Simulation summary

## GaNiCo2 [#123]
SCAN results
magnetic moment: 0.78 μB/atom

## CoIr [#141], (001) slab, 5.6-Å-thick slab
PBEsol results
magnetic moment: 0.65 μB/atom

## ZnNi4 [#87], (101) slab, 8.9-Å-thick slab
HSE06 results
magnetic moment: 0.64 μB/atom

## RuKTeO6 [#149], (11-20) slab, 10.4-Å-thick slab
PBEsol results
remark: not the ground state
magnetic moment: 0.11 μB/atom

## NiFeGe [#194], (11-20) slab, 8.0-Å-thick slab
optB88-vdW results
remark: not the ground state
magnetic moment: 0.87 μB/atom

## L12 PdCo3, (111) slab, 6.2-Å-thick slab
PBEsol results
magnetic moment: 1.36 μB/atom

## CoPt2Ni2 [R3m], (11-20) surface, 7.9 Å film
PBEsol results
magnetic moment: 0.80 μB/atom

## PtIrSnO6 [#8]
rev-vdW-DF2 results
magnetic moment: 0.07 μB/atom